{"compound": "gas-phase dissociative ionization e⁻ + 4-FC6H4NH2 → C6H6N (SMILES Nc1cc[c]cc1) + F⁺ + 2 e⁻", "system": "parent molecule: 4-fluoroaniline", "method": "ωB97M-V//ωB97X-D3(BJ)", "reaction threshold energy from thermochemistry at 0 K [eV]": 22.94}